Calculated properties

[HSE12s] aluminum oxychloride [Pca21, #29], two-dimensional crystal, 1L: electron affinity (EA) = 3.28 eV
[r2SCAN] Zn2AgBO4 [I-42m, #121], (100) surface, film thickness 4.7 Å: electron affinity (EA) = 4.99 eV
[HSE06] InGaTe3 [P21/c], (001) surface, 11.0 Å film: electron affinity (EA) = 4.07 eV
[r2SCAN] ScCsGeBr6 [P312, #149], (11-20) surface, film thickness 14.0 Å: electron affinity (EA) = 3.55 eV
[vdW-DF-cx] CuP2BiSe6 [R-3, #148], two-dimensional crystal, 1L (remark: doubtful): electron affinity (EA) = 4.34 eV
[HSE12] wurtzite-derived Mg2SbN3 [Cmc21, #36], (100) surface, film thickness 10.3 Å: electron affinity (EA) = 2.70 eV
[r2SCAN] Cs2NaScH6 [Fm-3m], (110) surface, 6.3 Å film: electron affinity (EA) = 1.32 eV
[r2SCAN+SOC] indium dibromide [Pnna, #52], (001) surface, film thickness 5.2 Å: electron affinity (EA) = 3.42 eV
[r2SCAN] AgCsCl2 [P4/nmm, #129], (100) surface, film thickness 12.4 Å: electron affinity (EA) = 2.58 eV
[PBEsol+D3] CuGa2AsSe2 [Cmc21], (010) surface, 10.3 Å film: electron affinity (EA) = 4.13 eV
[r2SCAN] strontium tellurate [P2/c, #13], (010) surface, film thickness 6.0 Å: electron affinity (EA) = 3.07 eV
[LDA] orthorhombic sodium tetrafluoroborate, (100) surface, film thickness 10.2 Å: electron affinity (EA) = 1.98 eV
[HSE06] Zn5SeTe4 [Cm, #8], (010) surface, film thickness 8.5 Å: electron affinity (EA) = 3.08 eV
[MS-PBEl] MgCa2O3 [Immm, #71], (100) surface, film thickness 9.7 Å: electron affinity (EA) = 1.37 eV
[r2SCAN] ZrS2Br2, point defect Cl_Br in a sheet, 25% Cl doping (remark: doubtful: the result may have an error that comes from the set-up or the analysis): electron affinity (EA) = 4.58 eV
[r2SCAN] CaPS3, C substituting for P in a sheet, 1 in 6 (remark: doubtful: the cell's symmetry or starting geometry may have kept it from a lower structure): electron affinity (EA) = 6.60 eV
[MS-PBEl] In3NAsSb [Cm], (010) surface, 8.2 Å film: electron affinity (EA) = 4.09 eV
[r2SCAN] ZrSeTe, two-dimensional crystal: electron affinity (EA) = 4.86 eV
[HSE06@PBE] Sn2Se3S, two-dimensional crystal: electron affinity (EA) = 5.13 eV
[HSE06] Zn2Hg3Te5 [I-4m2, #119], (100) surface, film thickness 8.9 Å: electron affinity (EA) = 3.85 eV
[N12-SX] RhTiAs [F-43m, #216], (110) surface, film thickness 4.1 Å: electron affinity (EA) = 3.31 eV
[vdW-DF3-opt1] Cs2GeBr6 [Fm-3m, #225], (110) surface, film thickness 15.1 Å: electron affinity (EA) = 5.40 eV
[LDA] MoWS2Se2, two-dimensional crystal (remark: doubtful): electron affinity (EA) = 3.91 eV
[PBEsol] Cu2TeCl6, two-dimensional crystal: electron affinity (EA) = 4.43 eV
[PBEsol] CsC [Pnma], (010) surface, 9.8 Å film (remark: doubtful: the cells may differ in a second way, such as a distortion that only some of them made, so their differences needn't come from the stated change): electron affinity (EA) = 0.60 eV
[LDA] Mo4TiS8Se2 [Cm, #8], two-dimensional crystal, 1L (remark: doubtful): electron affinity (EA) = 5.76 eV
[LDA+SOC] Ag2CaS2 [P-3m1, #164], (11-20) surface, film thickness 4.1 Å: electron affinity (EA) = 3.68 eV
[MVS] Y2CN2O2 [P-3m1, #164], (11-20) surface, film thickness 5.5 Å: electron affinity (EA) = 1.08 eV
[sX-LDA] Li2AgAsS4 [I-42m], (100) surface, 8.3 Å film: electron affinity (EA) = 4.75 eV
[HSE06] IrMnLiO6 [P312, #149], (11-20) surface, film thickness 5.0 Å: electron affinity (EA) = 5.97 eV
[HSE06] In5P2As3 [C2, #5], (100) surface, film thickness 4.7 Å: electron affinity (EA) = 4.12 eV
[r2SCAN] PbF3, slab model of the (001) surface, around 9 Å in thickness: electron affinity (EA) = 5.42 eV